First-principles data

* gaseous Ni(C11H17O2)2 (C11H17O2 has SMILES C=CCCCCC(C(C)=O)=C(C)[O-]), from the crystal, s.g. P2/c, 2 f.u./primitive cell: r2SCAN on an unrelaxed geometry taken from a crystal ΔE(S = 0 → S = 1) 83 kJ mol⁻¹